strontium niobium titanium oxide Sr2NbTiO6 in P4/mmm, tetragonal, [001] axis strained by +2%, remaining dimensions unchanged by DFT (PBEsol) => DOS near E_F (about ±0.2 eV) 0.194 states/eV per atom, strain energy per atom 5.320 meV atom⁻¹, tension-positive uniaxial stress 6.462 GPa
molybdenum iron boride MoFe2B4 in Immm, orthorhombic, under uniaxial strain of -1.5% in the [010] direction by DFT (PBEsol) => DOS near E_F (about ±0.2 eV) 0.553 states/eV per atom, spin polarization near the Fermi level -65.67 %, maximum site-projected spin moment 0.749 μB, strain energy per atom 1.889 meV atom⁻¹, tension-positive uniaxial stress -4.402 GPa
tantalum niobium carbide TaNb2C3 in P-6m2, hexagonal, same cell size and shape as TaNb2N3 by DFT (r2SCAN) => DOS near E_F (about ±0.2 eV) 0.697 states/eV per atom
intermetallic Cs3Bi2 in C2/c, monoclinic, under uniaxial strain of +0.5% in the [100] direction by DFT (PBEsol) => DOS near E_F (about ±0.2 eV) 1.168 states/eV per atom, strain energy per atom 0.016 meV atom⁻¹, tension-positive uniaxial stress 0.049 GPa
TiVSiGe in Pm, -1.6% biaxial strain in the (010) plane by DFT-LDA => DOS near E_F (about ±0.2 eV) 0.721 states/eV per atom, mean Fermi velocity ⟨v_F⟩ 3.191 10⁵ m/s
cobalt copper germanide CoCuGe2 in Pmn2_1, orthorhombic, (100) plane strained biaxially by +1% by DFT (r2SCAN) => DOS near E_F (about ±0.2 eV) 0.373 states/eV per atom
zirconium rhenium selenide ZrReSe4 in P-6m2, hexagonal, under uniaxial strain of +2.4% in the [11-20] direction by r2SCAN+rVV10 => DOS near E_F (about ±0.2 eV) 0.513 states/eV per atom
lead manganese iron oxide Pb2MnFeO6 in P4/mmm, tetragonal by DFT (PBE) => DOS near E_F (about ±0.2 eV) 0.352 states/eV per atom, spin polarization near the Fermi level 45.09 %, maximum site-projected spin moment 2.943 μB
cobalt nickel silicide CoNiSi4 in P4/mmm, tetragonal, +1.5% equibiaxial strain in (001), other strain components zero by DFT-LDA => DOS near E_F (about ±0.2 eV) 0.208 states/eV per atom, strain energy per atom 6.587 meV atom⁻¹, mean in-plane stress σ_∥ (positive = tensile) 5.537 GPa
intermetallic NbCo2 in P6_422, hexagonal, under an applied pressure of 4.5 GPa by DFT-LDA => DOS near E_F (about ±0.2 eV) 1.255 states/eV per atom, spin polarization near the Fermi level -19.22 %, maximum site-projected spin moment 0.137 μB
face-centered cubic tantalum by optB88-vdW => DOS near E_F (about ±0.2 eV) 1.232 states/eV per atom, mean Fermi velocity ⟨v_F⟩ 5.609 10⁵ m/s, energy relative to the body-centred cubic (bcc) structure 255.7 meV atom⁻¹
ordered TiS1.5Se0.5 in P3m1, trigonal, (0001) plane strained biaxially by -2.4% by DFT-LDA => DOS near E_F (about ±0.2 eV) 0.301 states/eV per atom
intermetallic LaAg in Pm-3m, cubic by DFT (r2SCAN) => DOS near E_F (about ±0.2 eV) 0.851 states/eV per atom, mean Fermi velocity ⟨v_F⟩ 5.297 10⁵ m/s
nickel gallium selenide NiGa2Se4 in I-42m, tetragonal by DFT (PBE) => DOS near E_F (about ±0.2 eV) 0.605 states/eV per atom, spin polarization near the Fermi level -65.40 %, maximum site-projected spin moment 1.076 μB
Cd2AsI in P-6m2, at 0.5 GPa by DFT (PBE) => DOS near E_F (about ±0.2 eV) 0.227 states/eV per atom, mean Fermi velocity ⟨v_F⟩ 4.812 10⁵ m/s
molybdenum chromium silicide MoCrSi2 in P2_1, monoclinic, -2.4% equibiaxial strain in (001), other strain components zero by revPBE => DOS near E_F (about ±0.2 eV) 0.847 states/eV per atom
PbCdSe2 in P-6m2 by r2SCAN+rVV10 => DOS near E_F (about ±0.2 eV) 0.303 states/eV per atom
La2NP in R-3m, rhombohedral, (0001) plane strained biaxially by -1% by DFT (PBE) (remark: doubtful) => DOS near E_F (about ±0.2 eV) 0.126 states/eV per atom
intermetallic Ni6GaSn in P-6m2, hexagonal by DFT (r2SCAN) (remark: doubtful) => DOS near E_F (about ±0.2 eV) 0.802 states/eV per atom
Au3Ag2Sn in C2/m, +2.4% biaxial strain in the (001) plane by DFT-LDA => DOS near E_F (about ±0.2 eV) 0.266 states/eV per atom, mean in-plane stress σ_∥ (positive = tensile) 4.396 GPa
PbGeS2Se2, sheet by DFT (PBE) => DOS near E_F (about ±0.2 eV) 0.248 states/eV per atom
intermetallic FePtNi in Imm2, orthorhombic by DFT (PBEsol) => DOS near E_F (about ±0.2 eV) 0.860 states/eV per atom, mean Fermi velocity ⟨v_F⟩ 3.347 10⁵ m/s, spin polarization near the Fermi level -37.73 %, maximum site-projected spin moment 2.820 μB
CsCl-type RhMg by DFT (PBEsol) => DOS near E_F (about ±0.2 eV) 0.624 states/eV per atom, mean Fermi velocity ⟨v_F⟩ 5.986 10⁵ m/s, VRH shear modulus G 63.00 GPa, polycrystalline Young's modulus (Hill) 162.7 GPa, C11 186.3 GPa, C12 101.5 GPa
HfZrNi6 in P-6m2, -1.5% biaxial strain in the (10-10) plane by vdW-DF-C09 => DOS near E_F (about ±0.2 eV) 0.241 states/eV per atom
ZrTaSi4 in F222 by rSCAN => DOS near E_F (about ±0.2 eV) 0.207 states/eV per atom
TaSTe in R3m, rhombohedral by PBE+D3(BJ) => DOS near E_F (about ±0.2 eV) 0.967 states/eV per atom, mean Fermi velocity ⟨v_F⟩ 2.188 10⁵ m/s
titanium tungsten silicide Ti3WSi4 in Pm, monoclinic by DFT (PBEsol) => DOS near E_F (about ±0.2 eV) 0.556 states/eV per atom
intermetallic MnPd2Cu in Fm-3m, cubic by DFT (PBEsol) => DOS near E_F (about ±0.2 eV) 0.267 states/eV per atom, spin polarization near the Fermi level 10.22 %, maximum site-projected spin moment 3.785 μB
Ba2NbTiO6 in P4/mmm, +5.4% shear strain between [100] and [001] by vdW-DF-C09 => DOS near E_F (about ±0.2 eV) 0.198 states/eV per atom
MnSbTe3 in C2/m, monoclinic by vdW-DF-C09 (remark: doubtful) => DOS near E_F (about ±0.2 eV) 0.337 states/eV per atom
AlB3N3Sb in Pmm2 by PBE+D3(BJ) (remark: doubtful) => DOS near E_F (about ±0.2 eV) 0.201 states/eV per atom
vanadium tin selenide VSnSe4 in P-3m1, trigonal, shear strain of +3.6% between the [1-100] and [0001] directions by PBE+D3(BJ) => DOS near E_F (about ±0.2 eV) 0.442 states/eV per atom, spin polarization near the Fermi level 69.76 %, maximum site-projected spin moment 1.331 μB, strain energy per atom 1.007 meV atom⁻¹, shearing stress 0.382 GPa